crystal & system & theory & remark & result \\
\hline
shorted FeCAP made of (111)-oriented Pca21 Hf₀.₅Zr₀.₅O₂ and Ru(0001) electrodes & 6 cation planes thick, ordered alloy, hcp Ru strained to fit the film, abrupt single-domain model, polarization counted from cubic fluorite, with 1 O added for each outermost cation at its top interface, polarized toward the top interface & r2SCAN+rVV10 & not checked against measurements & out-of-plane electric field in the film (negative if it opposes the polarization) 5.2 MV/cm \\
interstitial O in amorphous In-Ga-Zn oxide (In:Ga:Zn = 1:1:4) & mean over sites & HSE06 (relaxed in HSE06) & a learned potential made the glass; not checked against measurements, and a related check on crystals missed; the RPA puts such levels lower in energy & transition level below conduction band (0/-2) 1.06 eV \\
VI + I⁺ dissociation channel of isolated VI₂⁺ & - & ωB97M-V//ωB97X-D3(BJ) & not checked against measurements; includes a large, rough spin-orbit shift & dissociation energy at 0 K 4.72 eV \\
rock salt Al0.75Sc0.25N with Ca on 4.17% of the cation sites and Zr on 4.17% of the cation sites & stress-free, one quasi-random Al32Sc12Zr2Ca2N48 cell & r2SCAN+rVV10 & - & effective coordination number of Al 5.8; mean bond length of Al 2.072 Å; effective coordination number of Sc 5.9; mean bond length of Sc 2.171 Å; effective coordination number of Ca 5.9; mean bond length of Ca 2.277 Å \\
GaP & Cd_{Ga}–Hᵢ complex, charge 0, C3v symmetry, local vibrational mode: the 2nd highest of 4, a bend or wag of H across its bond to P, 2-fold degenerate & RPBE at r2SCAN's lattice & - & harmonic wavenumber (64-site cell, one k-point) 451 cm-1 \\
amorphous InGaZnO₄ with a low mass density of 5.53 g cm⁻³ & Ga atom (bonded to 4 O; 2.92 Å from the defect) at an O vacancy holding one H (charge +1; as H on metal; the missing O was bonded to 2 In and 1 Ga; nearest metals In at 2.0 Å, In at 2.2 Å, Ga at 2.9 Å, Ga at 3.1 Å and Zn at 3.2 Å) & LAK on r2SCAN geometries & such values missed their lab check; a learned potential made the glass; the sign means little, as η is near 1 & quadrupole coupling C_Q of ⁷¹Ga -12.9 MHz \\
TiN(111)/Hf₀.₅Zr₀.₅O₂ (orthorhombic)/TiN(111) + 5.6 O/nm² & N atom (bonded to 1 Al at 2.04 Å and 5 Ti at 2.07 to 2.23 Å; bonded to the added Al; 1.0 Å into the electrode from the electrode's outer plane that the polarization points towards) at Al on Ti's site (in the electrode's outer plane that the polarization points towards) in a stack & r2SCAN ΔSCF & atoms' shifts narrowly missed their lab check; one small model of the interface; the oxide has a head-to-head domain wall & core-level N 1s binding energy (from the Fermi level, calibrated to one measured line) 397.36 eV; core-level N 1s binding-energy shift (relative to the mean line inside the electrode without the defect) 0.38 eV \\
amorphous Al₂O₃ with 7.2 OH/nm² & reaction [C4H4N]* + MoO2Cl2 → Cl* + [C4H4N]MoO2Cl at a full inhibitor layer of pyrrole (bound by pyrrole + OH* → C4H4N* + H2O; 2.7 per nm²), less one molecule per cell,, 1.11 nm² supercell, gas pressure 10 Pa & transition-state theory on HSE06-D3(BJ)//r2SCAN+rVV10 & not checked against measurements; from a constrained structure, not a true saddle; one patch of a glass that a learned potential made; the slab has a lower form; with estimated vibrations & log10 of the net rate per site in s⁻¹, ignoring competing reactions (250 °C) -2.6; log10 of the net rate per site in s⁻¹, ignoring competing reactions (400 °C) -2.1; log10 of the net rate per site in s⁻¹, ignoring competing reactions (550 °C) -1.7 \\
Mo(CO)6 adsorbed on TiN(111), with a full layer of O in the places of the next N, and H on one O in three & coverage 1.08 per nm², intact & vdW-DF2 & not checked against measurements; an idealized termination & adsorption energy (negative if bound) -0.50 eV \\
the gas-phase dissociative ionization e⁻ + SnCl3(NMe2) → SnCl2(NMe2)⁺ + Cl + 2 e⁻ & - & PBE0-D3(BJ)//ωB97X-D3(BJ) & not checked against measurements & thermochemical threshold energy at 0 K 11.20 eV \\
reaction 3/4 Mo3Si(s) + MoI4(g) → 1/4 Mo5Si3(s) + 2 MoI2(s) & - & RPBE//rev-vdW-DF2 & this method missed its lab check, putting depositions too far uphill & electronic reaction energy -0.89 eV; reaction free energy with each gas at 1 bar (200 °C) 0.30 eV; reaction free energy with each gas at 1 bar (300 °C) 0.53 eV; reaction free energy with each gas at 1 bar (400 °C) 0.76 eV \\
Ru(0001) fully covered with fcc-site H & C atom (in C4H10AlO; bonded to 3 H and C; one of 2 alike) of reacted AlMe2(OiPr) (split into C4H10AlO (on Ru) and CH4 (with H from the slab, with no bond to the surface)), 0.99 nm⁻² coverage & r2SCAN ΔSCF on r2SCAN+rVV10 geometries & not checked against measurements; other products may be lower & initial-state part of the C 1s shift (relative to C bonded to 3 H and C in gaseous AlMe2(OiPr), after adding the adsorbate-free surface's work function) 0.84 eV \\
Nb_Zr in free-standing monolayer 1T-ZrSe₂ & - & HSE06 & such values missed their lab check & transition level above valence band (+1/0) 0.50 eV; transition level below conduction band (+1/0) 0.71 eV; transition level relative to the vacuum level (+1/0) -5.68 eV; transition level above valence band (0/-1) 0.96 eV; transition level below conduction band (0/-1) 0.24 eV; transition level relative to the vacuum level (0/-1) -5.21 eV \\
isolated Ta⁰–Ta⁰ atom pair & lowest state found, E(AB) − E(A) − E(B) & scalar-relativistic PBE0 & not checked against measurements & interaction energy (0.9 Å apart) 433.8 eV; interaction energy (1 Å apart) 254.8 eV \\
a shorted capacitor of tetragonal (P4mm) BaTiO3 (001) between TiN(001) electrodes & 16 cation planes thick, ending in TiO2 below and BaO above, rock-salt TiN strained to fit the film, abrupt single-domain model & LDA on r2SCAN+rVV10 geometries & not checked against measurements; the electrode is strained by up to 6.1%; carriers spilled into the film in r2SCAN+rVV10, so barriers and fields reflect a pinned band edge, not the interface; rough, as the potential in the film isn't linear; such voltages were far off in lab checks, mostly with the wrong sign & built-in voltage (top electron barrier minus bottom, at zero displacement field) -0.30 V \\
ligand-exchange pathway from GeCl₄ + AlH₃ to GeHCl₃ + AlH₂Cl in the gas phase & - & r2SCAN-D4//ωB97X-D3(BJ) & not checked against measurements; part of the path wasn't followed, so the barrier may be higher & transition-state enthalpy at 298 K (relative to the separated reactants, singlet path) -16.2 kJ/mol \\